Calculated properties

Within DFT-r2SCAN, tetragonal ordered Ge0.5Si0.5O2 in I-4, tetragonal (+2.4% biaxial strain in the (110) plane, other dimensions held) is found to have a mean NN distance of 1.643 angstrom, a distance from silicon to the closest atom in its first coordination shell of 1.623 angstrom and a maximum first-shell Si–neighbour separation r_max of 1.624 angstrom.
Within vdW-DF-cx, InScO3 in P3m1 (-2.4% biaxial strain in the (11-20) plane) (remark: doubtful) is found to have an orientationally averaged effective hole mass (harmonic average) of 1.233 m0.
Within MACE-MPA-0 (machine-learned potential), monoclinic Be5CdO6 in Cm, monoclinic (remark: without LO-TO splitting) is found to have a highest Γ-point phonon frequency of 945 cm^-1.
ScAl2N3 in P63mc (+1.12% shear strain between [1-100] and [11-20]) was studied in DFT-PBEsol, where its minimum optical phonon frequency ω_min at the Γ point (imaginary modes negative) equals 75.37 cm^-1, its average electronic part of the relative permittivity equals 5.550 and its zero-frequency electronic refractive index (directional average) equals 2.356.
Within SCAN, In2GaAs3 in P63mc is found to have a calculated band gap of 0.00 eV.
Within DFT-PBE, tetragonal InAuP2 in P-4m2, tetragonal (on the lattice of InGaP2) is found to have a minimum optical phonon frequency ω_min at the Γ point (imaginary modes negative) of 55.99 cm^-1.
rhombohedral ordered KCl0.75Br0.25 in R-3m, rhombohedral was studied in DFT-r2SCAN, where its elastic constant C13 equals 14.13 GPa, its elastic constant C33 equals 26.38 GPa and its elastic constant C44 equals 14.87 GPa.
trigonal Rh3Co7 in P3m1, trigonal (-1% biaxial strain in the (0001) plane) was studied in DFT-PBEsol, where its total magnetic moment per atom equals 1.22 μB/atom.
Within MACE-MPA-0 (machine-learned potential), NaFeF3 in Cmcm (+1.5% biaxial strain in the (010) plane) is found to have a strain energy per atom of 1.641 meV per atom and a mean in-plane stress (negative in compression) of 1.354 GPa.
orthorhombic YNiC2 in Amm2, orthorhombic (on the lattice of LaNiC2) was studied in DFT-PBE, where its average DOS within approximately ±0.2 eV of the Fermi level equals 0.337 states/eV per atom and its Fermi velocity averaged over the Fermi surface equals 3.723 10⁵ m/s.
IrPtAgAl in P4mm was studied in DFT-PBE, where its average DOS within approximately ±0.2 eV of the Fermi level equals 0.663 states/eV per atom, its Fermi velocity averaged over the Fermi surface equals 4.667 10⁵ m/s, its G_VRH equals 54.71 GPa, its Hill Young's modulus EH equals 147.6 GPa, its elastic constant C11 equals 283.1 GPa and its elastic constant C12 equals 80.34 GPa.
Within DFT-PBE, a nanosheet of GeBi2Te4 (+3% biaxial strain in its plane) is found to have a strain energy per atom of 13.00 meV per atom and a mean in-plane 2D stress (positive = tensile) of 2.756 N/m.
Within DFT-PBEsol, orthorhombic Ba3ZrTi2O9 in Pmm2, orthorhombic (at 1.5 GPa) is found to have a calculated min. direct gap of 2.517 eV.
trigonal LuAgZnP2 in P3m1, trigonal (+2% uniaxial strain along [0001]) was studied in GW (G0W0 from PBE) (remark: doubtful), where its calculated band gap equals 0.78 eV.
Within GW (G0W0 from PBE), trigonal Ga2BP3 in P3m1, trigonal is found to have a calculated min. direct gap of 1.649 eV.
hexagonal Ru3Pt in P-6m2, hexagonal (-1.5% biaxial strain in the (0001) plane, other dimensions held) was studied in DFT-PBEsol, where its mean NN distance equals 2.613 angstrom, its distance from platinum to the closest atom in its first coordination shell equals 2.667 angstrom and its maximum first-shell Pt–neighbour separation r_max equals 2.736 angstrom.